First-principles data

alpha-Sn, P on a lattice site, 1 in 32
functional: PET-OMat-S (machine-learned potential)
substitution energy: 0.44 eV

cubic HfTa3C4 in Pm-3m, cubic, P-for-C substitution (next to 2 Hf and 4 Ta), 1 in 16
functional: PBEsol
remark: doubtful: it includes the strain energy of another functional's geometry
substitution energy: 1.67 eV

trigonal CdZnS2 in P3m1, trigonal, Sb-for-Zn substitution (site 1 of 2), 1 in 8
functional: PBEsol
substitution energy: 3.08 eV

trigonal InGa5PAs5 in P3m1, trigonal, Si-for-As substitution (site 4 of 5), 1 in 15
functional: PET-OMat-S (machine-learned potential)
substitution energy: 1.07 eV

GaBP2 in P-4m2, Cd substituting for Ga, 1 in 8
functional: MACE-MPA-0 (machine-learned potential)
substitution energy: 1.16 eV

InAlN2 in R3m, Se substituting for N (next to 1 Al and 3 In), 1 in 14
functional: LDA
remark: doubtful: it includes the strain energy of another functional's geometry
substitution energy: 3.32 eV

trigonal Ge2SbAuTe5 in P3m1, trigonal, I-for-Te substitution (next to 6 Ge), 1 in 20
functional: optB88-vdW
remark: doubtful: it includes the strain energy of another functional's geometry
substitution energy: -0.73 eV

tetragonal Ba2LaCu3O6 in P4/mmm, tetragonal, K-for-Ba substitution, 1 in 4
functional: vdW-DF2
substitution energy: 3.40 eV

monoclinic In2GaSb3 in Cm, monoclinic, Te-for-Sb substitution (next to 2 Ga and 2 In), 1 in 15
functional: r2SCAN
remark: doubtful
substitution energy: -0.04 eV

trigonal TiSnS3Se in P3m1, trigonal, Sb-for-Se substitution, 1 in 4
functional: r2SCAN+D3(BJ)
remark: doubtful
substitution energy: 2.04 eV

Al7P3As4 in C2, Zn substituting for Al (site 2 of 4), 1 in 14
functional: LDA
remark: doubtful: it includes the strain energy of another functional's geometry
substitution energy: 1.48 eV

β-Ag2Se, S-for-Se substitution, 1 in 8
functional: SevenNet-0 (machine-learned potential)
substitution energy: 0.18 eV

tetragonal SnSSe in I41md, tetragonal, In-for-Sn substitution, 1 in 8
functional: PET-OMAD-S (machine-learned potential)
substitution energy: 0.39 eV

hexagonal HfZrN2 in P-6m2, hexagonal, vanadium-for-Zr substitution, 1 in 9
functional: TPSS
remark: doubtful: it includes the strain energy of another functional's geometry
substitution energy: 2.22 eV

rhombohedral BeGeAs2 in R3m, rhombohedral, Bi-for-Ge substitution, 1 in 7
functional: PBEsol
remark: doubtful: it includes the strain energy of another functional's geometry
substitution energy: 1.21 eV

sulvanite Cu3NbSe4, Hf-for-Nb substitution, 1 in 4
functional: PET-OMat-S (machine-learned potential)
substitution energy: -0.58 eV